Simulation summary

r²SCAN+rVV10 run on Ba2MnSe3 (Pnma) finished: energy above hull = 0.0 meV/atom, cohesive energy = 4.61 eV/atom, density = 5.22 g/cm³